Simulation summary

Crystal & System & Functional & Remark & Result \\
\hline
a-SiO$_{2}$ with a surface OH coverage of 4.1 per nm² & trihydrido(trimethylamine)aluminium adsorbed on a full inhibitor layer of (dimethylamino)trimethylsilane (bound by SiMe3(NMe2) + H* → SiC3H9* + C2H7N; 2.8 per nm²), less one molecule per cell,, lateral cell area: 1.45 nm² & r²SCAN+rVV10 & one patch of a glass that a learned potential made; the slab has a lower form & shortest H–H distance between the molecule and the surface 1.54 angstrom; height of the precursor Al atom above the topmost heavy atom of the undisturbed layer 1.0 angstrom; Bader charge of the adsorbate 0.06 e \\
a-HfO$_{2}$ with a surface OH coverage of 6.7 per nm² & reaction O-H* + Y(MeCp)3 → O-Y(MeCp)2* + MeCpH (Y(MeCp)3 = tris(methylcyclopentadienyl)yttrium) at a full inhibitor layer of butanethiol (bound by BuSH + OH* → C4H9S* + H2O; 3.3 per nm²), less one molecule per cell,, lateral cell area 1.19 nm², under 10 Pa of gas & transition-state theory on optB88-vdW//r²SCAN+rVV10 & not checked against measurements; one patch of a glass that a learned potential made; the separated products may be too high; with estimated vibrations & −k$_{B}$ d ln k$_{des}$/d(1/T) of the gaseous product at 250 °C 1.01 eV; common logarithm of k$_{des}$ in s⁻¹ for the volatile product at 250 °C 7.3 \\